{"formula": "surface step Ir(CH₂CH)(C₂H₄)(acac)* → Ir(CH₂CH)(C₂H₄)* + acac* on the Ir(100) surface", "case": "acac: acetylacetonate", "xc": "RPBE//rev-vdW-DF2", "remark": "this method puts whole depositions too far uphill", "reaction energy (each species adsorbed separately) [eV]": -0.56}
{"formula": "splitting of Si₂H₆* into 2 SiH₃* on the rhodium (211) facet bearing an acetylacetonate (acac) adlayer of 1.7 ligands per nm²", "case": "1.78 nm² cell, acac: acetylacetonate", "xc": "rev-vdW-DF2", "remark": "not checked against measurements; it may split as it lands; an adsorbed state may be short-lived", "reaction energy (each species adsorbed separately) [eV]": -4.54}
{"formula": "the reaction CH2CHCHCH2* → CH2CHCHCH* + H* on Al-terminated Ni2Al3(10-11)", "xc": "optB88-vdW//rev-vdW-DF2", "remark": "not checked against measurements", "reaction energy (each species adsorbed separately) [eV]": 0.40}